Calculated properties

## C4H4TlI3N2 (P-1, #2), uniaxial strain ∥ [010]: +0.75%
N12 results
theoretical energy band gap: 1.83 eV

## S (Pnnm)
HSE06+D3(BJ) results
theoretical energy band gap: 3.21 eV
experiment: S (Fddd): band gap = 2.65 eV (direct)

## Co3Ge (Fm-3m, #225)
WC results
theoretical energy band gap: 0.00 eV

## ordered Si0.5Sn0.5 (P63mc, #186), (0001) biaxial strain, ε = +3%
LDA results
theoretical energy band gap: 0.00 eV

## Ca4ZnO5 (I4), +1.5% biaxial strain in the (001) plane
HSE06 results
theoretical energy band gap: 4.59 eV

## ScSb5Te9 (P3m1)
HSE06+D3(BJ) results
theoretical energy band gap: 0.57 eV

## Heusler ScCo2Sn
HSE12s results
theoretical energy band gap: 0.00 eV

## TaPt7 (Fm-3m, #225), at the lattice parameters of TaIr7
HSE06 results
theoretical energy band gap: 0.00 eV

## Ag2SnTiTe4 (Fmm2, #42)
HSE06 results
theoretical energy band gap: 0.48 eV

## LuHI2 (P63/mmc, #194)
HSE12s results
theoretical energy band gap: 3.69 eV

## TaMoCo3Cu (R3m, #160)
HSE06 results
theoretical energy band gap: 0.00 eV

## SrPd3Cu2 (P6/mmm, #191)
M11-L results
theoretical energy band gap: 0.00 eV

## InGa2BN4 (R3m)
optB88-vdW results
theoretical energy band gap: 0.85 eV

## La4FeCuCo2Ge8 (Cm, #8), (001) biaxial strain, ε = -4.5%
HSE06 results
theoretical energy band gap: 0.00 eV

## Re3Si2Te6 (P-31c, #163)
HSE06 results
theoretical energy band gap: 0.00 eV

## Mg2NCl (P-6m2)
r²SCAN+rVV10 results
theoretical energy band gap: 0.00 eV